compound; space group; functional; remark; result
LuYMn4; F-43m; r²SCAN; -; "largest atomic magnetic moment 3.82 Bohr magnetons; magnetization 0.00 T; absolute spin polarisation at the Fermi level 0.0 %; E(lowest non-FM order) − E(FM) -278 meV per magnetic atom"
RbSrPd4Tl2; C2/c; r²SCAN; -; net magnetization 0.00 μB/atom
MnFeCoAs; P4/nmm; the learned potential PET-OMATPES, at its own relaxed structure and not DFT's; -; "V_0 (MLIP-relaxed structure) 11.54 Å3/atom; formation energy ΔE_f with structures relaxed and evaluated by a machine-learned interatomic potential -0.099 eV per atom; formation energy with respect to competing phases, with relaxations and energies from the same ML interatomic potential 280 meV per atom"
PbMgMn2O6; R-3; r2SCAN+rVV10; -; "calculated density 5.99 g/cc; energy relative to the most stable decomposition products 9 meV per atom; energy of cohesion 5.04 eV per atom"
La2MgMnO6; R-3; r2SCAN+U; -; "largest atomic magnetic moment 2.57 Bohr magnetons; magnetization 0.00 T; E(lowest non-FM order) − E(FM) -4 meV per magnetic atom"
UO3; P212121; r2SCAN+rVV10; -; compression modulus 87 GPa
CaEu(CO3)2; R-3; r²SCAN; -; mean atomic volume 13.2 Å3/atom
Li2HgO2; I4/mmm; HSE06; -; theoretical band gap 4.03 eV
LuScCuGa; P4/nmm; PBEsol; -; net magnetization 0.00 μB/atom
Ruddlesden–Popper antiperovskite Li7O2Br3; -; DD-r2SCANH with spin-orbit coupling; -; difference between the lowest direct and fundamental band gaps (E_dir − E_g) in DD-r2SCANH 0.20 eV
Na3Fe(CO3)(PO4); P21/m; r2SCAN+U; -; heat of formation -2.16 eV per atom
CaNpF6; P-6m2; r²SCAN; the magnetic order is undecided; net magnetization 0.38 μB/atom
VSO4·H2O; C2/c; r²SCAN; -; mean atomic volume 10.2 Å3/atom
CsLi3Cd2Se4; P-3m1; r²SCAN; -; "calculated density 4.59 g/cc; energy relative to the most stable decomposition products 47 meV per atom; energy of cohesion 2.93 eV per atom"
Hf5Bi3N; P63/mcm; r²SCAN; -; "calculated density 13.91 g/cc; energy relative to the most stable decomposition products 179 meV per atom; energy of cohesion 5.27 eV per atom; density of states at the Fermi energy 0.66 per eV per atom"
NH4SF3; P1; r2SCAN+rVV10; -; "calculated density 1.87 g/cc; energy relative to the most stable decomposition products 201 meV per atom; energy of cohesion 3.24 eV per atom"